{"compound": "Σ5(310) grain boundary in cobalt with silicon occupying interstice 2 and carbon replacing the host atom at the spacious site", "method": "r²SCAN (our DFT code, mesh ang: 32, transmission mesh ang: 130)", "specific resistance γ_R [fΩ m²]": 1.426}
{"compound": "C-doped Cu Σ11(113) grain boundary (interstitial site 1, 3-fold cell)", "method": "r²SCAN (CP2K, on a learned potential's structure, mesh ang: 28, transmission mesh ang: 130)", "specific resistance γ_R [fΩ m²]": 0.445}
{"compound": "Σ5 CSL boundary in Mo with a (210) boundary plane", "method": "r²SCAN (CP2K, on a learned potential's structure, mesh ang: 45, transmission mesh ang: 260)", "specific resistance γ_R [fΩ m²]": 0.856}
{"compound": "Σ = 3 (111) boundary in iridium with carbon occupying interstice 1 (2-fold cell)", "method": "r²SCAN (CP2K, on a learned potential's structure, mesh ang: 28, transmission mesh ang: 130)", "specific resistance γ_R [fΩ m²]": 0.52}
{"compound": "a Σ5(310) grain boundary in Mo with C in hole 1 and O in hole 3", "method": "LDA (CP2K, on a learned potential's structure)", "specific resistance γ_R [fΩ m²]": 1.445}
{"compound": "O-doped Cu Σ9(221) grain boundary (interstitial site 1)", "method": "LDA (CP2K, on a learned potential's structure)", "specific resistance γ_R [fΩ m²]": 0.794}
{"compound": "Ru bicrystal boundary on (11-22)", "method": "LDA (CP2K, unrelaxed, basis: double-ζ polarised, transmission mesh ang: 130)", "specific resistance γ_R [fΩ m²]": 0.403}
{"compound": "Σ17(410) grain boundary in Cu with substitutional S at the loose site", "method": "LDA (CP2K, on a learned potential's structure, mesh ang: 28, transmission mesh ang: 130)", "specific resistance γ_R [fΩ m²]": 0.718}